| compound | space group | system | method | remark | result |
|---|---|---|---|---|---|
| 2×1-reconstructed Si₀.₅Ge₀.₅(100) with one H on each dimer atom, modified by adding O at 13.1 per nm² | - | recoil ejection of Si(OH)2 from the surface, single trajectory, 12.34 eV kick to the whole Si(OH)₂ group along the outward normal (2 Si-O surface bonds, Si 1.80 Å below the topmost atom), 1.22 nm² cell at 0 K, fragment taken as the kicked atoms with the ligands they carried, less any lost on the way | r2SCAN molecular dynamics | - | sphere-integrated spin magnetization of the escaping fragment at 8.46 fs 0.00 Bohr magnetons; sphere-integrated spin magnetization of the escaping fragment at 19.42 fs 0.00 Bohr magnetons; sphere-integrated spin magnetization of the escaping fragment at 34.04 fs 0.00 Bohr magnetons; sphere-integrated spin magnetization of the escaping fragment at 57.27 fs 0.00 Bohr magnetons; sphere-integrated spin magnetization of the escaping fragment at 102.44 fs 0.00 Bohr magnetons |
| OH-substituted 1T-HfS₂ single layer, OH on the S sublattice, free-standing | - | - | r2SCAN+rVV10 | such values missed their lab check | ε(-1/+1) − E_v 1.58 eV; E_c − ε(-1/+1) 0.04 eV; vacuum-aligned ε(+1/-1) -5.13 eV |
| beta-Ga₂O₃ | C2/m, No. 12 | Sr substituting for Ga, 6-coordinate Ga site, mean Ga–O bond length 2.00 Å, spin-only moments 2 μB (charge +1) and 1 μB (charge 0), charge 0 in a higher-lying local minimum | HISS | the same atoms are lower as another defect; such barriers missed their lab check, and real ones can be far lower | Marcus barrier height for electron trapping at the defect with charge +1 1.45 eV |
| bare Mo(110) | - | band of the bend of NH bonded to C and two Mo (mixed with the bend of CH bonded to two C and two Mo; the highest in wavenumber of 3 such; one mode per cell) at the reacting site after the step aniline → NHPh* + H* (aniline dissociates at a bond to H), 1.1 nm² cell | rev-vdW-DF2 | not checked against measurements; the product may have lower forms | out-of-plane IR intensity per cell 1.4 km/mol |